Computed values

compound	symmetry	case	theory	remark	isotropic component of the aluminum-27 hyperfine interaction [MHz]	b(²⁷Al) = (A∥ − A_iso)/2 [MHz]
w-AlN	-	Si-for-Al substitution complexed with a Be-for-Al substitution (Si_{Al}–Be_{Al}), charge +1, spin 1/2, about Cs symmetry, nucleus: Al with 4 N at 1.87 to 1.89 Å, 1.89 Å from the atom with the most spin	DD-PBE0 on HSE06 geometries	the isotropic part lacks core polarization	-27.3	1.20
α-Al2O3	R-3c	Cl on O's site next to Y on Al's site, charge 0, spin 1/2, about C1 symmetry, nucleus: Al with 5 O at 1.78 to 2.03 Å and 1 Cl at 2.12 Å, 4.15 Å from the atom with the most spin	HSE	this charge is never the stable one; the isotropic part lacks core polarization	167	5.05